Calculated properties

Within r²SCAN, Ni₄PdCu₄ in No. 139 is found to have a DOS at EF of 0.73 per eV per atom.
Within r²SCAN, RhAl₅ in No. 51 is found to have a DOS at EF of 0.23 per eV per atom.
Y₂AuZn in No. 123 was studied in r²SCAN, where its DOS at EF equals 0.53 per eV per atom.
Sr₂Ag₃Au in No. 69 was studied in r²SCAN, where its DOS at EF equals 0.34 per eV per atom.
CaHfRh₂ in No. 123 was studied in r²SCAN, where its DOS at EF equals 0.36 per eV per atom.
WPd₉Zn₂ in No. 123 was studied in r²SCAN, where its DOS at EF equals 0.58 per eV per atom.
RuPt7 in Fm-3m was studied in r²SCAN, where its DOS at EF equals 1.49 per eV per atom.
Ba7Sb3O2 in I4/mmm was studied in r2SCAN+rVV10, where its DOS at EF equals 0.40 per eV per atom.